Computed values

According to r2SCAN+rVV10, Cd2Sn7 (P-43m) has a bulk modulus of 43 GPa.
At the r2SCAN level, CoNiGaAs (Pmn21) shows a bulk modulus of 144 GPa.